Within optPBE-vdW, CoRhAs2P2 (Pc) (remark: doubtful: it includes the strain energy of another functional's geometry) is found to have an enthalpy of mixing ΔH_mix from the P21/c end members RhAsP and CoAsP of 18.64 meV atom⁻¹.